With HSE, we obtain for Pb(Al) in alpha-AlF3 (remark: spin-orbit coupling matters here, and is left out; the host's gap may be too narrow; this method missed its lab check) a donor level (1+/0) above E_v of 4.31 eV, a donor level (1+/0) below E_c of 6.23 eV, an acceptor level (0/1−) above E_v of 5.05 eV and an acceptor level (0/1−) below E_c of 5.49 eV.
Calculations on S on Ge's site in diamond-cubic Ge (Fd-3m) (in its lowest form at each charge) with r²SCAN (remark: one charge would lose its carrier to a band) yield a double donor level (2+/1+) above E_v of -0.03 eV, a pressure coefficient of ε(+2/+1) − E_V of 8 meV/GPa and a pressure coefficient of the (+2/+1) transition level relative to the conduction band, as depth below the CBM of 38 meV/GPa. When Ge (Fd-3m) is measured, the defect level below the conduction band is 280 meV (for S, double donor, neutral state D0 (0/+), substitutional).
With r2SCAN with HSE06 band edges, we obtain for Cr(i) in cubic Ga3AlP4 (P-43m) (chemically ordered alloy) (remark: a lower state may be missing; less sure for a partly filled d or f shell) a donor level (1+/0) above E_v of 2.22 eV and a donor level (1+/0) below E_c of 0.07 eV.
Calculations on the (Zn(Ga)–N(O)) defect complex in monoclinic InGaZnO4 (P2/m) (cations ordered, O site, first shell of 2 Ga + 2 Zn with mean distance 1.99 Å, m_tot = 2 μB at q = +2 and 1 μB at q = +1, metastable (not lowest-energy) state at q = +1) with DD-r2SCAN (remark: one charge is never the lowest (negative U)) yield a double donor level (2+/1+) above E_v of 2.49 eV and a double donor level (2+/1+) below E_c of 1.59 eV.
With HISS, we obtain for Cu(Hf) in tetragonal HfSiO4 (I41/amd) (μ_tot(q = -2) = 1 μB, μ_tot(q = -3) = 0 μB) (remark: this method missed its lab check) a triple acceptor level (2−/3−) above E_v of 5.93 eV and a triple acceptor level (2−/3−) below E_c of 2.28 eV.
With HSE, we obtain for interstitial O in amorphous Ga-Zn-O with an Ga/Zn atomic ratio of 1/1 (site stable as a peroxide at charge 0, O coordinated by Ga (1.92 Å) and Ga (1.93 Å), its partner O by Zn (2.04 Å) and Zn (2.13 Å)) (remark: a learned potential made the glass; not checked against measurements, and a related check on crystals missed; one site in one model; may include the glass's own relaxation; includes a lasting rearrangement of the glass) a transition level (0/2−) above E_v of 1.31 eV.
With r2SCAN with HSE06 band edges, we obtain for As(i) in monoclinic Al7BN8 (Cm) (chemically ordered alloy) (remark: a lower state may be missing; an unsure finite-size correction; the host's gap may be too narrow) a transition level (3+/1+) above E_v of 2.06 eV and a transition level (3+/1+) below E_c of 3.02 eV.
With DD-RSH-CAM, we obtain for Pd on In's site in InAl3As4 (P-43m) (an ordered alloy) (remark: less sure for a partly filled d or f shell; a charge may not be stable) a triple acceptor level (2−/3−) above E_v of 2.24 eV and a triple acceptor level (2−/3−) below E_c of 0.02 eV.